crystal  case  method  remark  result
pristine (100) surface of TiN  reaction Ru(EtCp)2 → C14H17Ru* + H* (by C-H scission, on the surface's metal atoms; Ru(EtCp)2 = bis(ethylcyclopentadienyl)ruthenium) at a full inhibitor layer of trimethoxy(propyl)silane (bound by Si(nPr)(OMe)3 → SiC5H13O2* + CH3O*; 1.7 per nm²), 1.78 nm² surface unit cell, gas-phase pressure of 10 Pa  transition-state theory on r2SCAN+rVV10  not checked against measurements; from a constrained structure, not a true saddle; other bonds change too; with estimated vibrations  common logarithm of the rate coefficient for the reverse process (per second) at 250 °C 12.7; log10 of the reactive sticking probability at 250 °C -18.2
bare W(110) slab  reaction Hf(MeCp)2Me(OMe) → C14H19HfO* + H* (by C-H scission; Hf(MeCp)2Me(OMe) = methoxo(methyl)bis(methylcyclopentadienyl)hafnium) at a full inhibitor layer of pyridine (bound by pyridine → C5H4N* + ½ H2; 4.7 per nm²), less one molecule per cell,, 1.48 nm² surface unit cell, gas-phase pressure of 10 Pa  transition-state theory on rev-vdW-DF2//r2SCAN+rVV10  not checked against measurements; a product has no bond to the surface, and might desorb; the reference layer relaxed to a lower form; with estimated vibrations  common logarithm of the rate coefficient for the reverse process (per second) at 250 °C 8.7